a shorted capacitor of polar (Pca21) Hf0.5Zr0.5O2 (111) between N-ended VN(111) electrodes, 6 cation planes thick, ordered alloy, rock-salt VN strained to fit the film, abrupt single-domain model, polarization counted from cubic fluorite by r²SCAN+rVV10 (remark: not checked against measurements) -> average out-of-plane polar displacement of cations relative to anions in the bulk 0.17 angstrom
clean (110) facet of Mo, reaction Mo(C6H6)2 → C12H11Mo* + H* (by C-H scission) at a full inhibitor layer of (dimethylamino)trimethylsilane (bound by SiMe3(NMe2) → SiC5H14N* + ½ H2; 2.0 per nm²), less one molecule per cell,, surface cell area 1.54 nm², p = 10 Pa by transition-state theory on rev-vdW-DF2//r²SCAN+rVV10 (remark: not checked against measurements; a structure isn't fully relaxed; with estimated vibrations) -> log10 of the reaction probability per surface collision at 250 °C 0.0
bare copper(111) versus amorphous Ta2O5, OH coverage 4.7 nm⁻², initial uptake of HfI4 with no inhibitor, under 10 Pa of precursor by transition-state theory on r²SCAN+rVV10 (no better than guessing on published processes) (remark: this method missed its lab check on sticking probabilities; first steps on ideal surfaces, not a film's selectivity; one patch of a glass that a learned potential made; the slab has a lower form; this approach missed its lab check on selectivity; uptake on Cu(111) may be too high; uptake on Ta2O5 may be too high) -> log10 of the ratio of the uptake rate on Cu(111) to that on Ta2O5 at 150 °C 0.0, log10 of the ratio of the uptake rate on Cu(111) to that on Ta2O5 at 250 °C 0.0, log10 of the ratio of the uptake rate on Cu(111) to that on Ta2O5 at 350 °C 0.0
Ru (space group Fm-3m), Ru-site Be at the (111) ISF, relative to the bulk site by RPBE on rescaled r²SCAN geometries (VASP) (remark: not checked against measurements) -> E_site at d = 1.1 Å from the fault center (hexagonal layer) 0.106 eV, site energy ΔE in a cubic (ABC) stacking environment, 3.2 Å from the central plane of the planar defect 0.024 eV, site energy ΔE in a cubic (ABC) stacking environment, 5.4 Å from the central plane of the planar defect -0.061 eV
amorphous InGaZnO4 of low density (5.53 g/cm³), O atom (bonded to 1 In, 1 Ga and 1 Zn at 1.83 to 2.13 Å), defect-free, quenched sample 5 by LAK on r²SCAN geometries (remark: such values missed their lab check; a learned potential made the glass) -> ¹⁷O quadrupole coupling constant (C_Q) 4.76 MHz
N_O in amorphous In-Ga oxide (In:Ga = 1:5), O position with first-shell Ga at 1.85, 1.90, 1.91 Å in the undefected host, EF at the CB minimum, (1/2)N2 and (1/2)O2 as energy references by r2SCAN meta-GGA (remark: a learned potential made the glass; not checked against measurements, and a related check on crystals missed; a single hole may be bound too weakly; one site in one model) -> E_f (q = 0) 4.32 eV
tBuCOOH adsorbed on dried amorphous SiO2, with strained, exposed Si and 1.4 free OH per nm², molecularly adsorbed at 0.69 per nm² by r²SCAN+rVV10 (remark: this method missed its lab check; one small patch, and a learned potential made the glass; the surface is metastable, as it has a lower form; at best metastable, as a reacted form is lower in r2SCAN+rVV10) -> adsorption energy, negative when adsorption is favourable -1.76 eV
gaseous CoBr(CO)2⁻, anion of: bromodicarbonylcobalt by ωB97M-V//ωB97X-D3(BJ) (remark: spin-contaminated) -> spin multiplicity of the ground state 2
a free-standing (101) film of 12 cation layers cut from polar orthorhombic (Pca21) ZrO2, polar axis c, with 1 × (F⁻ added on the positive face and O replaced by F on the negative face) per 37 Å² cell by PBEsol on r²SCAN+rVV10 geometries (remark: not checked against measurements; rough, as the bare film leaves this phase) -> energy change relative to the clean slab per surface charge pair added, with HF uptake and H2O release (negative if favourable) -3.616 eV
Si–O bond cleavage in SiF3-OPO(OH)2 (a cluster model of phosphosilicate glass) by HF2⁻ in aqueous solution, 3 additional explicit H₂O, etchant at 1 mol L⁻¹, associative reaction path by LC-ωPBE-D3(BJ)/SMD//B3LYP-D4 (remark: this method missed its lab check) -> free energy of the pre-reaction complex with respect to the isolated reactants at 25 °C -14.3 kJ/mol, activation free energy ΔG‡ from the isolated reactants to TS1 at 25 °C (H transfer with formation of the Si-O bond) -8.9 kJ/mol, Gibbs free energy of the first intermediate (adduct) relative to the separated reactants at 25 °C -41.9 kJ/mol, ΔG‡ of TS2 (2 H transfers) measured from the separated reactants at 25 °C -36.0 kJ/mol, G(INT2, adduct) − G(separated reactants) at 25 °C -45.3 kJ/mol, free energy of TS3 with respect to the isolated reactants at 25 °C for Si–F bond formation with 3 hydrogen transfers -30.8 kJ/mol
rearranged form of amorphous Si3N4 with NH2 and NH, after replacing 3.4 NH2 per nm² by F, reaction NH2(surface) + HF(g) → F(surface) + NH3(g), 1.16 nm² cell by HSE06//r²SCAN+rVV10 (remark: not checked against measurements; its edge-sharing tetrahedra may be unusually reactive; one patch of a glass that a learned potential made) -> mean energy change of the reaction on going from zero to this coverage -0.91 eV, avg. reaction energy, initial coverage 2.6 nm⁻², final coverage as stated -0.60 eV
Σ25 (534)[11-2] symmetric tilt grain boundary in bcc Nb by r2SCAN meta-GGA (remark: this method missed its lab check; may depend on the cell's size) -> grain boundary energy (γgb) 1.029 J/m², interface excess volume per area 0.11 angstrom
gaseous GaMe2(OH)⁻, doublet, anion of: hydroxodimethylgallium by ωB97X-D3(BJ) (remark: the ion is at best metastable) -> shortest Ga–C bond length (central atom to ligand) 2.023 angstrom, longest Ga–C distance from the central atom to a ligand 2.037 angstrom, Ga–O distance 1.891 angstrom, C-Ga-C bond angle 113 °, C-Ga-O bond angle (min.) 106 °, widest C–Ga–O angle 109 °
bare Si(100) slab with p(2×2) dimer buckling, C atom (in C4F6, which has no bond to the surface; bonded to 2 F and 2 C; one of 2 alike) of reacted octafluorocyclobutane (split into C4F6 (with no bond to the surface) and 2 × F (on Si)), surface coverage 0.85 nm⁻² by r²SCAN+rVV10 (remark: other products may be lower) -> C-F bond distance 1.35 angstrom, shortest C–C bond length 1.50 angstrom, longest C–C bond length 1.57 angstrom, vertical offset Δz from the highest non-H atom of the pre-adsorption surface 3.7 angstrom
a single Fe adatom on Fe(100) by transition-state theory on RPBE (remark: the same calculation in r2SCAN+rVV10 missed its lab check on barriers; the search for paths was incomplete; a saddle lies slightly off the traced path; the prefactor is assumed, and may be tenfold off) -> kex per path, adatom ↔ surface atom (T = 25 °C) 4.6e-09 s⁻¹, kex per path, adatom ↔ surface atom (T = 100 °C) 0.00010 s⁻¹, kex per path, adatom ↔ surface atom (T = 250 °C) 9.9 s⁻¹, kex per path, adatom ↔ surface atom (T = 400 °C) 6100 s⁻¹
In-Ga-Zn oxide (amorphous, 1:2:1 metal atomic ratio), O atom (neighbours Ga at 1.89 Å (which has 5 O), In at 2.10 Å (5 O), In at 2.18 Å (6 O)), melt-quench model no. 2, without defects, 1 eV smearing, energy calibration from the experimental ZnO peak position by r²SCAN with half a core hole (remark: not checked against measurements; a learned potential made the glass) -> O K-edge XANES peak height (absolute cross section, peak 1 of 2) 1.25 Mb, O K-edge XAS peak cross-section (peak 2 of 2) 0.70 Mb
isolated system of one neutral silicon atom and one neutral rhenium atom, lowest potential curve found, separated-atom asymptote set to zero by scalar-relativistic MP2 (remark: not checked against measurements; lacks spin-orbit coupling, which matters here) -> interaction energy at a separation of 0.9 Å 186.8 eV, interaction energy at a separation of 1 Å 117.0 eV, interaction energy at a separation of 1.1 Å 73.81 eV, interaction energy at a separation of 1.3 Å 29.98 eV, interaction energy at a separation of 1.5 Å 10.28 eV, interaction energy at a separation of 1.6 Å 4.976 eV
hydroxylated α-Al2O3(0001), with 15.3 bridging OH per nm², band of the O-H stretch of hydrogen-bonded OH bonded to two Al (the highest in wavenumber of 4 such; one mode per cell) at the reacting site before the step O-H* + O-MoF5* → (O)2MoF4* + HF (earlier: MoF6 binds at O-H and loses F as HF), 1.4 nm² cell by rev-vdW-DF2 (remark: not checked against measurements) -> infrared intensity per cell for polarization perpendicular to the surface 71 km/mol
CaNiN (space group P4_2/mmc) by DFT (PBEsol) (remark: not checked against measurements) -> resistivity–mean free path product for transport along a, constant-λ approximation 9.47 ×10⁻¹⁶ Ω m², ρλ along the c axis at constant λ 254 ×10⁻¹⁶ Ω m², direction-averaged ρ₀λ product (constant mean free path approximation) 14.0 ×10⁻¹⁶ Ω m²
SiH2I2 adsorbate on a clean NiSi(010) substrate, space group Pnma (No. 62, standard setting), b shortest, molecularly adsorbed at 0.89 per nm² by rev-vdW-DF2 (remark: not checked against measurements; may include a relaxation of the slab itself; partly dissociated, with a bond stretched by over 18%; the thin slab distorts; the surface is metastable, as it has a lower form; at best metastable, as a reacted form is lower in r2SCAN+rVV10) -> adsorption energy, negative when adsorption is favourable -2.20 eV
CH2NH2(ads) → CHNH2(ads) + H(ads) on Al-terminated RuAl(100) by optB88-vdW//rev-vdW-DF2 (remark: not checked against measurements) -> ΔE_rxn (species adsorbed separately) 1.13 eV
non-crystalline In2O3, O atom (bonded to 3 In; 3.27 Å from the defect) at an O vacancy (charge 0; the missing O was bonded to 4 In; nearest metals In at 1.8 Å, In at 2.2 Å, In at 2.9 Å, In at 3.0 Å and In at 3.1 Å) by LAK on r²SCAN geometries (remark: such values missed their lab check; a learned potential made the glass; it may ionize in a larger cell; includes a lasting rearrangement of the glass) -> ¹⁷O quadrupole coupling constant (C_Q) 5.00 MHz
CoSi2 (space group Fm-3m), randomly placed Si vacancies, 12.1 per 100 lattice sites, or 18% of the Si sites, atoms at rest, averaged over directions by PBEsol + Kubo-Greenwood (remark: not checked against measurements; the lattice partly rebuilt itself on relaxing; a cell changed shape, which a film might not allow; not fully relaxed) -> residual resistivity ρ0 267 micro-ohm cm, ρ_res/c (c = defect concentration) 22 μΩ cm per % of sites
rhombohedral GeTe, boron in an interstitial position (B_i) by HSE06 hybrid DFT (remark: a lower state may be missing; a charge may not be stable; this method missed its lab check on levels) -> emission linewidth at 300 K for hole capture by the -3 charge state 0.19 eV